ZrMoSi2 (No. 11), in the ZrTiSi2 lattice by HISS => density of states within about 0.2 eV of the Fermi level 0.481 states/eV per atom
NiInAs (No. 129) by DFT (r2SCAN) => density of states within about 0.2 eV of the Fermi level 0.398 states/eV per atom, Drude plasma energy (mean over directions) 4.303 eV, Drude plasma energy (in the basal plane) 4.293 eV, Drude plasma energy (along c) 4.322 eV, resistivity times mean free path, ρλ (mean over directions) 15.14 10⁻¹⁶ Ω m², resistivity times mean free path, ρλ (in the basal plane) 15.69 10⁻¹⁶ Ω m²
InGa2Al (R-3m) by DFT (r2SCAN) => density of states within about 0.2 eV of the Fermi level 0.402 states/eV per atom, mean Fermi velocity 12.13 10⁵ m/s, Drude plasma energy (mean over directions) 10.44 eV, Drude plasma energy (in the basal plane) 10.46 eV, Drude plasma energy (along c) 10.39 eV, resistivity times mean free path, ρλ (mean over directions) 6.511 10⁻¹⁶ Ω m²
LaTiSi3 (No. 194) by DFT (LDA) (remark: doubtful) => density of states within about 0.2 eV of the Fermi level 0.261 states/eV per atom
SnCSi (No. 164) by hybrid DFT (HSE06) => density of states within about 0.2 eV of the Fermi level 0.024 states/eV per atom, shear modulus (Hill average) 79.86 GPa, Young's modulus (Hill average) 194.8 GPa, elastic constant C11 237.8 GPa, elastic constant C12 61.68 GPa, elastic constant C13 43.39 GPa
V4InC2Sb (No. 187) by HISS+SOC => density of states within about 0.2 eV of the Fermi level 0.358 states/eV per atom
Ni5SiAs (No. 123), uniaxial strain ∥ [001]: +1%, transverse dimensions constant by DFT (PBEsol) => density of states within about 0.2 eV of the Fermi level 0.549 states/eV per atom, energy relative to the unstrained cell 0.850 meV/atom, uniaxial stress, positive in tension 2.390 GPa
TaNb2Mn (Immm) by TM => density of states within about 0.2 eV of the Fermi level 0.614 states/eV per atom, mean Fermi velocity 5.057 10⁵ m/s
Ga3AlAs2Bi2 (No. 35) by LAK => density of states within about 0.2 eV of the Fermi level 0.011 states/eV per atom
TiCo2P2 (No. 164) by DFT (LDA) => density of states within about 0.2 eV of the Fermi level 0.769 states/eV per atom
Y2Sc2Sn2N (I4/mmm) by DFT (PBEsol) => density of states within about 0.2 eV of the Fermi level 0.886 states/eV per atom, shear modulus (Hill average) 50.45 GPa, Young's modulus (Hill average) 127.0 GPa, elastic constant C11 171.1 GPa, elastic constant C12 55.73 GPa, elastic constant C13 42.43 GPa
LuIr (No. 194), ε_[0001] = +1.2%, uniaxial by hybrid DFT (HSE06) => density of states within about 0.2 eV of the Fermi level 0.442 states/eV per atom, mean Fermi velocity 3.784 10⁵ m/s, energy relative to the unstrained cell 0.963 meV/atom, uniaxial stress, positive in tension 0.806 GPa
Sn2Si (No. 74) by DFT (LDA) => density of states within about 0.2 eV of the Fermi level 0.110 states/eV per atom
HfZrCB (No. 123) by DFT (LDA) => density of states within about 0.2 eV of the Fermi level 0.344 states/eV per atom, mean Fermi velocity 6.921 10⁵ m/s, shear modulus (Hill average) 137.8 GPa, Young's modulus (Hill average) 341.3 GPa, elastic constant C11 384.2 GPa, elastic constant C12 174.4 GPa
Y6Al2C (No. 225), in the Y6Al2O lattice by DFT (PBEsol) (remark: doubtful: the average over energy may be far from the value at the Fermi level itself, and can even change the other way) => density of states within about 0.2 eV of the Fermi level 0.647 states/eV per atom
In3Al2N4As (No. 160), ε_biax = -3% in the (10-10) plane by DFT (r2SCAN) => density of states within about 0.2 eV of the Fermi level 0.051 states/eV per atom, energy relative to the unstrained cell 20.11 meV/atom, mean in-plane stress, positive in tension -6.709 GPa
TiHfSSe3 (P3m1), at 1.5 GPa by TM => density of states within about 0.2 eV of the Fermi level 0.142 states/eV per atom
Ti3Pt2CoAl3 (P-62m) by DFT (r2SCAN) => density of states within about 0.2 eV of the Fermi level 0.427 states/eV per atom
CeSH (No. 194), in the CeSeH lattice by DFT (PBEsol) => density of states within about 0.2 eV of the Fermi level 2.253 states/eV per atom, spin polarisation near the Fermi level 96.97 %, largest spin moment on one atom 0.828 μB
CdO (No. 225), ε_biax = -0.75% in the (110) plane by DFT (PBEsol) => density of states within about 0.2 eV of the Fermi level 0.214 states/eV per atom, mean Fermi velocity 2.320 10⁵ m/s, energy relative to the unstrained cell 0.911 meV/atom, mean in-plane stress, positive in tension -1.500 GPa
SnGe4 (R3m), at 6 GPa by DFT (LDA) (remark: doubtful: the average over energy may be far from the value at the Fermi level itself, and can even change the other way) => density of states within about 0.2 eV of the Fermi level 0.042 states/eV per atom
Ir5Cu (P4/mmm) by DFT (PBEsol) => density of states within about 0.2 eV of the Fermi level 0.925 states/eV per atom, shear modulus (Hill average) 184.3 GPa, Young's modulus (Hill average) 465.7 GPa, elastic constant C11 630.7 GPa, elastic constant C12 174.8 GPa, elastic constant C13 231.5 GPa
Ti3Zn2Al (No. 123) by AM05 => density of states within about 0.2 eV of the Fermi level 1.004 states/eV per atom
YNi3Ag2 (P6/mmm) by DFT (LDA) => density of states within about 0.2 eV of the Fermi level 0.747 states/eV per atom